[r2SCAN+U] Cr5Mn2SbO12 (P-3m1): total magnetic moment per atom = 0.25 μB/atom
[r2SCAN+rVV10] La6Si2O3N6 (P-1): total magnetic moment per atom = 0.00 μB/atom
[r2SCAN] LuAuSn (F-43m): total magnetic moment per atom = 0.00 μB/atom
[PBEsol] Zr6AgAu2 (Fmmm): total magnetic moment per atom = 0.00 μB/atom
[r2SCAN] Ba4Cu3Si (Amm2): total magnetic moment per atom = 0.00 μB/atom
[r2SCAN] ZnSr2TeO6 (P21/c): total magnetic moment per atom = 0.00 μB/atom
[r2SCAN] Sn3AlNi4TaHf3 (P-42m): total magnetic moment per atom = 0.00 μB/atom
[PBEsol] Co7Er3CaSi7 (P4/nmm) (remark: 4f moments left out): total magnetic moment per atom = 0.00 μB/atom